Calculated properties

r2SCAN+rVV10 predicts that CaSrBa₂Se₄ (P2/m, No. 10) has a band gap pressure coefficient of -45.9 meV/GPa, a computed band-gap deformation potential dE_g/d ln V of 2.05 eV, a computed rate of change of the minimum vertical gap with the natural logarithm of volume of 2.02 eV and a bulk modulus of 44.7 GPa. r2SCAN+rVV10 gives NaKSe (Pnma, No. 62) a band gap pressure coefficient of 149 meV/GPa, a computed band-gap deformation potential dE_g/d ln V of -3.72 eV, a computed rate of change of the minimum vertical gap with the natural logarithm of volume of -3.72 eV and a bulk modulus of 24.9 GPa.